Zn4HgSeTe4 [Cm]
functional: vdW-DF3-opt2
remark: doubtful: the gap is so narrow that the bands may be inverted
electron effective mass: 0.04 electron masses

Ti3CO8 [P1]
functional: DFT-PBEsol
static dielectric constant: 6.4

TiW3C2Si2 [P3m1]
functional: DFT-PBEsol
phonon-limited resistivity at 300 K: 57.5 μΩ cm

strontium niobium oxide (Sr2NbO4) [I4/mmm], ε_[110] = -1%, uniaxial
functional: MACE-MPA-0 (machine-learned potential)
volume: 15.0 Å³ per atom

CsHF [C2/m], -0.75% uniaxial strain along [100]
functional: CAM-B3LYP
calculated band gap: 10.28 eV

Zn4CdSe4Te [R3m], pressure: 1.5 GPa
functional: DFT-PBEsol
lowest optical phonon at the zone centre (negative if imaginary): 22.34 cm⁻¹

CuBa2O2F [R-3m], biaxially strained by +1% in the (0001) plane
functional: DFT-r2SCAN
remark: without LO-TO splitting
highest zone-center phonon: 639 cm⁻¹

PbSn4SeTe4 [I4mm], +3% biaxial strain in the (100) plane, other dimensions held
functional: DFT (LDA)
remark: doubtful: the gap is so narrow that the bands may be crossed or inverted
calculated smallest direct gap: 0.282 eV

Ag2HfSe3 [Imm2]
functional: rev-vdW-DF2
shear modulus (Hill average): 6.83 GPa
Young's modulus (Hill average): 19.54 GPa
Poisson's ratio (Hill average): 0.429
longitudinal speed of sound in a polycrystal: 2.967 km/s
transverse speed of sound in a polycrystal: 1.044 km/s

cesium gold chloride (Cs2AuCl) [Cmcm]
functional: SCAN+rVV10
hole mass (harmonic mean over directions): 0.560 m_e

GaSiIO6 [P312]
functional: RPA@r2SCAN
formation energy: -1.27 eV per atom

La4SnGe3 [Cm], -3% biaxial strain in the (010) plane, other dimensions held
functional: SCAN
calculated band gap: 0.00 eV

Ti2Zr2GeSi [P4mm]
functional: rVV10
density of states within about 0.2 eV of the Fermi level: 0.902 states/eV per atom

Pt [P6_3/mmc]
functional: DFT-HSE06
density of states within about 0.2 eV of the Fermi level: 1.225 states/eV per atom
mean Fermi velocity: 4.580 10⁵ m/s

MgCd2ZnO4 [Imma]
functional: DFT (LDA)
calculated smallest direct gap: 0.235 eV

TaPt2Cu [Pmmm]
functional: DFT (LDA)
remark: doubtful: it includes the strain energy of another functional's geometry
formation energy: -0.52 eV per atom